First-principles data

Compound; Theory; Remark; Effective work function [eV]
largely disordered Ti3Ni on amorphous Al2O3; r2SCAN; "a learned potential made the glass; this method failed its lab check"; 3.856
CaCr/a-ZrO2; r2SCAN; "a learned potential made the glass; this method failed a lab check: effective work function on HfO₂"; 3.583